DFT results

We ran r2SCAN-L on an ultrathin sheet of monoclinic SnPtS3Se in Cm, No. 8 (1 layer) (remark: doubtful) and found that its electron affinity (EA) is 4.7 eV. When a (11-20)-oriented surface of trigonal CsLiTeCl6 in P312, No. 149 (9.9 Å film) is calculated with DFT-LDA, the electron affinity (EA) is 5.2 eV.